crystal, symmetry, system, theory, remark, ΔHf [eV atom⁻¹]
Fe₆AlGaSi₄, P6/mmm, -, DFT-r2SCAN, -, -0.2
Rh₃In₃Ga, R3̄m, -, DFT-PBEsol, -, -0.4
FeSeS, P2₁/c, -, DFT-PBEsol, -, -0.6
PtB, I4/mmm, -, DFT-r2SCAN, -, -0.2
HfZr₃Co₄Ni₄Zn₄, P4̄3m, -, DFT-PBEsol, -, -0.3
Ga₃Al₃SbP₂As₃, Cm, -, rSCAN, doubtful: it includes the strain energy of another functional's geometry, -0.5
Pt₃Sn₂SeS₉, Cm, "sheet, thickness 1 layer", DFT-r2SCAN, doubtful: it includes the strain energy of another functional's geometry, -0.5
Hf₂FeCo₄Ni₂, C2, -, MACE-MPA-0 (machine-learned potential), -, -0.3